DFT results

compound & theory & result \\
\hline
NV⁻ center in 3C-SiC with Ge at a side site and Sn at a back site under (+2, +0.8, 0)% strain & VASP (PBE) & zero-field splitting D 1485 MHz; Fermi contact interaction for carbon-13 at C1 70.7 MHz; dipolar part b of the ¹³C hyperfine tensor at C1 21.6 MHz \\
NV⁻ in diamond with cap Si+Si and back Ge at (−0.8, −0.8, 0)% strain & our DFT code (PBE, 216 sites) & zero-field splitting D 1722 MHz \\